MS-PBEl predicts that tetragonal Ta-Cr-Zn compound Ta2CrZn (P4/mmm) has an electronic DOS in a window of about ±0.2 eV centered on the Fermi energy of 0.356 states/eV per atom and a mean Fermi velocity ⟨vF⟩ of 3.480 10⁵ m/s. PET-MAD-S 1.6 (machine-learned potential) gives tetragonal Ta-Hf-Ru compound Ta6HfRu (I4/mmm) a formation energy from the elements of -0.08 eV per atom.